Crystal & Symmetry & System & Method & Remark & Result \\
\hline
reaction RuCp2* + O* → Ru(cyclo[CCHCHCHCH])(Cp)* + OH* on Ru(0001) & - & - & harmonic transition-state theory on r2SCAN+rVV10//rev-vdW-DF2 & the same calculation in rev-vdW-DF2 missed its lab check on barriers; an adsorbate's ring lies on the surface, and has nearly left its metal & lg(k_rev/s⁻¹) at 300 °C, site-normalised, unit coverages -10.5 \\
β-Si₃N₄ & P6₃/m & complex formed by a hafnium dopant on a silicon site and oxygen in an interstitial position, total spin moment of 1 μB in the -1 charge state and 0 μB in the -2 charge state, with a metastable structure in the -1 charge state & HSE & one charge is never the lowest (negative U); such energies were too low in their lab check & vertical emission energy for recombination of a conduction band electron with the defect in charge state -1 2.94 eV; E_opt (vertical), electron photoionization to the conduction band from charge -2 4.78 eV; Eem for hole capture at q = -2 (vertical, if radiative) 0.99 eV; vertical valence-band-to-defect transition energy, initial charge -1 2.82 eV \\
gas-phase oxidative addition WCp2 + GeH4 → WH(GeH3)Cp2 & - & - & PBE0-D3(BJ)//ωB97X-D3(BJ) & the same calculation in ωB97M-V missed its lab check on activation energies; spin-contaminated; strong spin-orbit coupling is left out & activation enthalpy at 298 K relative to the separated reactants on the singlet surface 19.0 kJ/mol \\
amorphous oxide of Ga and Zn in the atomic ratio 1:5 & - & O atom (bonded to 3 Zn; to 1 Ga and 3 Zn without the defect; 1.99 Å from the defect) at an O vacancy (charge +2; the missing O was bonded to 1 Ga and 2 Zn; nearest metals Zn at 1.8 Å, Zn at 1.8 Å, Ga at 2.9 Å, Zn at 3.1 Å and Zn at 3.5 Å) & HSE06 on r2SCAN geometries & such values missed their lab check; a learned potential made the glass & ¹⁷O QCC (C_Q) 3.84 MHz \\
a-SiO₂ surface with 4.1 Si-CH₃ moieties per nm² & - & one impact of a neutral 25 eV Ar atom, normal incidence, impact parameter 1.54 Å to O (3.2 Å below the top) and 1.40 Å to another O (5.8 Å below the top), slab at 0 K, at the instant of peak force on the projectile & r2SCAN+rVV10 on r2SCAN geometries & not checked against measurements; one trajectory, not a mean; a learned potential made the glass & potential energy with respect to the substrate at rest and the projectile at infinite separation 14.46 eV \\
Ca-doped SrTiO₃ perovskite (4 Ca replacing Sr per 8 f.u.) & - & pseudomorphic (111) film on SrRuO₃, one SQS supercell, P1 symmetry & r2SCAN+rVV10 & not checked against measurements & maximum displacement d_max of O from its ideal site 0.40 Å \\
amorphous indium gallium zinc oxide with an atomic ratio of In:Ga:Zn = 3:1:1 & - & O atom (bonded to 3 In; to 4 In without the defect; 3.63 Å from the defect) at interstitial H (charge -1; as a hydroxyl; nearest metals Ga at 2.6 Å, Ga at 2.7 Å, In at 2.7 Å, In at 2.8 Å and In at 3.2 Å) & r²SCAN & not checked against measurements; a learned potential made the glass; metals trap two of the electrons, and in HSE06 such forms are almost never as stable as charge +1; without the cell's charged background, about 0.2 eV higher per unit of positive charge; with the core hole its sign may differ & initial-state chemical shift of the O 1s binding energy from its mean in the defect-free film -0.25 eV; initial-state O 1s core-level binding energy shift relative to the same atom in the defect-free structure -0.67 eV \\
low-density a-InGaZnO₄ (ρ = 5.53 g/cm³) & - & O atom (bonded to 3 In and 1 Zn; 2.69 Å from the defect) at an O vacancy holding two H (charge 0; as two H on metals; the missing O was bonded to 3 In and 1 Ga; nearest metals Ga at 1.9 Å, In at 2.3 Å, In at 2.4 Å, In at 2.8 Å and Zn at 3.3 Å) & r²SCAN & such values missed their lab check; a learned potential made the glass; includes a lasting rearrangement of the glass & ¹⁷O QCC (C_Q) 3.26 MHz; quadrupole asymmetry parameter η 0.44 \\
amorphous In-Ga-Zn oxide (In:Ga:Zn = 5:1:6) & - & In atom (with a share of the trapped electrons; neighbours O at 2.20, 2.20, 2.21 and 2.60 Å; nearest metal In at 3.06 Å; 1.67 Å from the defect) at an O vacancy (charge 0; the missing O was bonded to 2 In and 2 Zn; nearest metals In at 1.7 Å, Zn at 1.7 Å, In at 2.4 Å, Zn at 2.7 Å and Zn at 3.1 Å) & LAK ΔSCF on r2SCAN geometries & not checked against measurements; a learned potential made the glass & In 3d core-level binding energy shift relative to the In average in the defect-free film -0.38 eV \\
wurtzite ZnO & P6₃mc & lead dopant on a zinc site, charge +1, spin 1/2, about C3v symmetry, nucleus: Zn with 4 O at 1.97 to 1.98 Å, 5.24 Å from the atom with the most spin & r2SCAN on HSE06 geometries & the isotropic part lacks core polarization & isotropic hyperfine coupling constant of ⁶⁷Zn -0.92 MHz; ⁶⁷Zn anisotropic hyperfine constant b (A∥ = a + 2b) 0.07 MHz \\
wurtzite AlN & P6₃mc & complex formed by a hafnium dopant on an aluminum site and hydrogen in an interstitial position, charge -1, spin 1/2, about C1 symmetry, nucleus: Al with 4 N at 1.87 to 1.90 Å, 5.38 Å from the atom with the most spin & DD-PBE0 on HSE06 geometries & the isotropic part lacks core polarization & ²⁷Al isotropic hyperfine coupling constant 31.6 MHz; axial part b of the aluminum-27 hyperfine interaction (A∥ = A_iso + 2b) 1.25 MHz \\
hydroxylated α-Al₂O₃(0001) surface with 15.3 bridging OH groups per nm² & - & Al atom (in C4H10AlO4; bonded to 2 O, and to 3 O of the surface) of the adsorbed product of the step O-AlMe(OiPr)* + O3 → O-Al(OiPr)(OOOMe)* (earlier: AlMe2(OiPr) monomer binds at O-H and loses Me as CH4), at a coverage of 0.73/nm² & PBEsol ΔSCF on r2SCAN+rVV10 geometries & its lab check passed, but had no case like this; the product may have lower forms & Al 2p3/2 chemical shift referenced to the substrate's own Al 2p3/2 line 0.36 eV \\
SiH₄(a) → SiH₃(a) + H(a) on Si-terminated t-MoSi₂(112) predosed to a coverage of 6.5 I atoms/nm² & - & slab area 1.24 × 10⁻¹⁴ cm² per cell & rev-vdW-DF2 & this method missed its lab check on clean surfaces' barriers; the layer has a lower arrangement that the search missed; the surface itself rearranges; it binds differently on the clean surface & transition-state energy relative to that on the clean surface, both referenced to the gas phase 0.67 eV \\
amorphous oxide of In and Zn in the atomic ratio 2:1 & - & O atom (bonded to 1 In and 2 Zn; to 2 In and 2 Zn without the defect; 2.59 Å from the defect) at an O vacancy (charge +2; the missing O was bonded to 3 In and 1 Zn; nearest metals In at 2.3 Å, Zn at 2.4 Å, In at 2.7 Å, In at 2.8 Å and In at 3.0 Å) & HSE06 on r2SCAN geometries & such values missed their lab check; a learned potential made the glass; includes a lasting rearrangement of the glass & ¹⁷O QCC (C_Q) 3.71 MHz \\
Hf(MeCp) adsorbed on Hf/N-terminated HfN(100) & - & - & optB88-vdW//rev-vdW-DF2 & the same calculation in rev-vdW-DF2 missed its lab check & formation energy w.r.t. Hf(s) + CH₄(g) + H₂(g) 5.48 eV \\
thermal ALD of Cu on Cu(111) from [Cu(Me-amd)]2, then CH₃CH(CH₃)OH & - & doses: 10 Pa for 2 s then 100 Pa for 10 s, with 5 s purges, Me-amd: N,N'-dimethylacetamidinate & a mean-field microkinetic model on rev-vdW-DF2 (worse than guessing on published processes) & this model missed its lab check; the precursor already loosens a ligand as it lands; the model has no sink for the precursor's carbon, so any that stays limits growth; unlimited, CVD-like growth from an endless supply of gas & net Cu gain per ALD cycle at a substrate temperature of 300 °C 24000 atoms/nm² \\
AP-stacked MgCl₂-on-PtS₂ bilayer at 50% of the way from AbC AcB to AbC BaC stacking & - & stacking notation starts at the bottom, capitals mark anions, common in-plane lattice imposed on the layers & HSE06-D3(BJ) on r2SCAN+rVV10 geometries & not checked against measurements; sensitive to the layer spacing, which this method didn't relax & ΔE vs. AbC AcB stacking 18.52 meV per unit cell \\
gaseous SnH2(OMe2) & - & name: (dimethyl ether)dihydridotin & binary-encounter-Bethe (BEB) theory on G0W0 levels//ωB97X-D3(BJ) & this method missed its lab check & peak total electron-impact ionisation cross-section 13.5 Å² \\
Re & P6₃/mmc & Rh dissolved & RPBE on r2SCAN geometries & the same calculation in r2SCAN missed its lab check on differences between solutes & equilibrium vacancy-mechanism diffusion activation energy Q, measured from its lowest-energy site 5.00 eV \\
Co & P6₃/mmc & interstitial carbon diffusion, ferromagnetic, along the fastest direction, lying in the (001) plane & RPBE + harmonic transition-state theory & this method missed its lab check on diffusivities & log10 diffusivity (m²/s, T = 100 °C) -22.8; log10 diffusivity (m²/s, T = 400 °C) -15.1; log10 diffusivity (m²/s, T = 800 °C) -11.6; diffusion activation energy Q (from the slope of the Arrhenius plot at 400 °C) 1.27 eV; log₁₀ of the diffusivity prefactor in m²/s at 400 °C -5.6 \\
bare W(110) slab & - & C atom (in C5H13O2Si; bonded to 2 H, C and Si) of reacted Si(nPr)(OMe)3 (split into C5H13O2Si (on W) and CH3O (on W)), at a coverage of 0.67/nm² & RPBE ΔSCF on r2SCAN+rVV10 geometries & not checked against measurements; other products may be lower & core-level C 1s binding-energy shift (relative to C bonded to 2 H, C and Si in gaseous Si(nPr)(OMe)3, after adding the adsorbate-free surface's work function) -0.77 eV \\
reactant complex of the gas-phase ligand exchange SiH2Cl2 + Si(CH3)3(N(CH3)2) → SiHCl2N(CH3)2 + SiH(CH3)3 & - & multiplicity = 1 & ωB97X-D3(BJ) & - & d(Si–H) for the bond broken by the reaction 1.47 Å; MBO(Si–H) for the bond broken during the reaction 0.93; d(Si–N) for the bond broken by the reaction 1.80 Å; MBO(Si–N) for the bond broken during the reaction 0.84; r(Si–N) for the bond made in the reaction 2.32 Å; Si–N Mayer BO (bond made in the reaction) 0.34 \\
bare Al(111) slab & - & Mo atom (in F4Mo; bonded to 4 F, and to Al of the surface) of reacted MoF6 (split into F4Mo (on Al) and 2 × F (on Al)), at a coverage of 0.91/nm² & PBEsol ΔSCF on r2SCAN+rVV10 geometries & its lab check passed, but had no case like this; its calibration, in a metal, may not carry over; other products may be lower; less sure for a transition metal in a compound & Mo 3d5/2 core-level binding energy (CLBE, Fermi-level reference, aligned to one measured peak) 228.40 eV \\
amorphous indium gallium zinc oxide with an atomic ratio of In:Ga:Zn = 1:1:4 & - & In atom (neighbours O at 2.07, 2.13, 2.15, 2.16 and 2.36 Å; nearest metal Zn at 3.03 Å; 4.94 Å from the defect) at an O vacancy (charge +1; the missing O was bonded to 4 Zn; nearest metals Zn at 1.8 Å, Zn at 2.1 Å, Zn at 3.1 Å, Zn at 3.2 Å and In at 3.4 Å) & r²SCAN & a learned potential made the glass; it may ionize in a larger cell; this form is never the stable one in HSE06 & local s spin magnetization inside the PAW sphere 0.004 electrons; np↑ − np↓ within the atomic PAW sphere 0.001 electrons; d spin density integrated over the atom's PAW sphere 0.000 electrons \\
V_Si at the Pd-terminated (11-20) surface of Fe₂P-type Pd₂Si & - & non-reconstructed surface, lowest-γ termination & r²SCAN & not checked against measurements; its lowest form is Pd vacancy plus Pd on Si's site; the vibrations may not be converged with the k-points; a lower path may exist; this ideal face wouldn't be stable in equilibrium; the crystal distorts easily, so it may depend on the cell; may be far off, as the crystal is nearly unstable & jump attempt frequency across [001] in Vineyard's harmonic transition state theory 170 THz \\
aqueous-phase Ge–H bond breaking by the NH₂O⁻ ion in GeH₂(GeH₃)-H (a molecular model of germanium) & - & associative alternative to the lowest reaction path identified, at 1 M etchant with 3 more explicit waters & ωB97M-V/SMD//B3LYP-D4 & this method missed its lab check; ωB97M-V's barriers for Ge and SiGe are far above those from measured etch rates & effective activation Gibbs energy at 25 °C (maximum rise above the lowest preceding minimum, reactants included) 124.5 kJ/mol \\
HfZrO₄ & Pc & complex formed by an aluminum dopant on a zirconium site and an yttrium dopant on a hafnium site, atomically ordered alloy, global-minimum geometry for each charge state q & HSE & not checked against measurements & relaxation volume of the defect with charge -2, electron chemical potential at the VBM 5.2 Å^3; relaxation volume of the defect with charge -2, electron chemical potential at the CBM 1.7 Å^3; dE_f/dε_∥ ((001) biaxial strain, tension positive, charge state -2, EF = E_VBM) -74 meV/%; dE_f/dε (uniaxial stress ∥ [100], tensile ε > 0, q = -2, EF = E_VBM) -8 meV/% \\
amorphous indium gallium zinc oxide with an atomic ratio of In:Ga:Zn = 1:3:6 & - & O atom (bonded to 1 In, 1 Ga and 2 Zn; 3.47 Å from the defect) (the higher in coupling of 2 such) at an O vacancy with one H 3.6 Å away (charge -1; as H on metal; the missing O was bonded to 4 Zn; the metals nearest to the vacant site are Zn at 1.6 Å, In at 1.6 Å, Zn at 1.9 Å, Zn at 3.3 Å and Zn at 3.5 Å) & LAK on r2SCAN geometries & such values missed their lab check; a learned potential made the glass; metals trap two of the electrons, and in HSE06 such forms are almost never as stable as charge +1; the sign means little, as η is near 1 & ¹⁷O QCC (C_Q) 2.87 MHz \\
the gas-phase silylation Ni(EtCp)2 + SiH4 → Ni(EtCp)(SiH3) + EtCpH & - & EtCpH: 1-ethylcyclopentadiene & r2SCAN-D4//ωB97X-D3(BJ) & not checked against measurements & ΔH of reaction at 298 K 142.2 kJ/mol \\
NbB2 & P6/mmm & Zn migration by the vacancy mechanism, on Nb's site, paired with a vacancy of Nb & r²SCAN & this method missed its lab check; the ideal crystal is unstable in this method; an upper bound & activation energy of diffusion at a fixed vacancy concentration 5.17 eV \\
ALD surface step NH₃* + F* → NH₂* + HF* on Ir(211) with 12.8 nm⁻² of preadsorbed F & - & slab area 1.09 × 10⁻¹⁴ cm² per cell & rev-vdW-DF2 & this method missed its lab check on clean surfaces' barriers; the layer rearranges into a higher form than its reference, and a lower one may exist; an adsorbed state may be short-lived & Ea of the reverse step, with the products adsorbed apart as the reference 0.74 eV \\
SiH₂I₂* scission to SiH₂I* + I* on Si-terminated IrSi (011) (axis convention b < a < c) precovered by 7.6 Si nm⁻² & - & slab area 1.57 × 10⁻¹⁴ cm² per cell & RPBE//rev-vdW-DF2 & DFT didn't follow the whole path; it binds differently on the clean surface; the clean surface's value is doubtful & transition-state energy relative to that on the clean surface, both referenced to the gas phase 0.13 eV \\